Calculated properties

[r2SCAN] barium thorium antimonide BaThSb2 in R-3m: theoretical band gap = 0.33 eV
[PBEsol] intermetallic CoPt4Cu5 in P-1: density of states within about 0.2 eV of the Fermi level = 0.874 states/eV per atom, spin polarisation near the Fermi level = -45.07 %, shear modulus (Hill average) = 70.28 GPa, Young's modulus (Hill average) = 190.4 GPa, largest spin moment on one atom = 1.921 μB, Poisson's ratio (Hill average) = 0.355
[r2SCAN] Ti2O3 (titanium(III) oxide) in Immm, P_O center (site 1 of 2), substituted fraction x = 1/27: substitution energy = 5.79 eV
[PBEsol] Y5SiSe4 in I4/m, (100) slab, slab thickness = 18.1 Å: work function = 2.79 eV
[TM] Hf2V3Pt in R-3m, neutral Pt-on-Hf antisite, 24-atom cell, from the pure elements: formation energy = 0.68 eV
[PBEsol] In3Ga2As4Sb in R3m, Hg substituting for Ga (site 2 of 2), 1 in 8 (remark: doubtful): substitution energy = 0.90 eV
[PBEsol] intermetallic Sc3RuGa2Al3 in P-62m, (10-10) slab, slab thickness = 17.2 Å: surface energy = 1.71 J/m²
[LDA] FePt in C2/m: density of states within about 0.2 eV of the Fermi level = 0.968 states/eV per atom, mean Fermi velocity = 3.068 10⁵ m/s, spin polarisation near the Fermi level = -21.88 %, largest spin moment on one atom = 2.721 μB; vs measured: FePt (chemically ordered): ordered moment 2.8 μB (for Fe, neutron diffraction)
[PBEsol] intermetallic Mn2FeGa in Fm-3m, (110) slab, slab thickness = 8.2 Å: surface energy = 2.23 J/m²
[r2SCAN] Ti4InN in P21/m: density of states within about 0.4 eV of the Fermi level = 0.833 states/eV per atom
[r2SCAN] intermetallic NbRhCoGa in I-4m2, neutral Nb_Rh center, 32-site supercell: density of states within about 0.4 eV of the Fermi level = 0.557 states/eV per atom
[PBEsol+D4] UBiTe in P4/nmm, (100) surface, 8.7 Å film (remark: doubtful: it includes the strain energy of another functional's geometry): surface energy = 1.09 J/m²
[HSE06] NaAgZn2In2S6 in Pm: theoretical band gap = 1.73 eV
[PBEsol] intermetallic MgTa2Pd9 in P4/mmm, neutral Ta_Pd center (site 3 of 4), 24-site supercell: density of states within about 0.4 eV of the Fermi level = 0.391 states/eV per atom
[mBEEF] Gd2S3-type scandium oxide, (100) slab, slab thickness = 8.4 Å: electron affinity = 3.53 eV
[HISS] ordered Mg0.25Cd0.5Zn0.25O in C2/m, (010) slab, slab thickness = 4.7 Å: theoretical band gap = 1.27 eV
[PET-MAD-S 1.6 (machine-learned potential)] hafnium tin sulfide Hf3SnS8 in R-3m: formation energy = -1.48 eV per atom
[r2SCAN] intermetallic Ti3Sn in Pm-3m, Cu_Sn center, substituted fraction x = 1/8: density of states within about 0.4 eV of the Fermi level = 1.311 states/eV per atom
[HSE06] potassium tungsten sulfide K3WS4 in I-43m, (001) slab, slab thickness = 7.6 Å: work function = 3.07 eV
[optPBE-vdW] Sr4O3F2 in C2/m, (010) slab, slab thickness = 7.2 Å: electron affinity = 2.18 eV
[vdW-DF2] ordered In0.8Al0.2As0.6Sb0.4 in Cm, (010) slab, slab thickness = 8.7 Å (remark: doubtful: it includes the strain energy of another functional's geometry): surface energy = 0.40 J/m²
[HSE06] intermetallic TiNiCu2, slab cut parallel to the (001) plane, ~10 Å slab cut parallel to the {001} planes of the tetragonal parent structure: density of states within about 0.2 eV of the Fermi level = 0.398 states/eV per atom
[r2SCAN] intermetallic Ca2Pd3Au in R-3m, neutral V_Ca center, 24-atom supercell, elemental reference states: formation energy = 1.77 eV
[HSE03] RaTe (radium telluride), slab cut parallel to the (110) plane, thickness ≈ 13 Å: electron affinity = 2.24 eV